Calculated properties

Calculations on TaCoMo (space group P-4m2) (2 + 2 superlattice) with DFT (PBEsol) yield a volume of 14.5 Å³/atom. With DFT (PBEsol), we obtain for RbAuC2 (space group P4/mmm) a volume of 25.7 Å³/atom.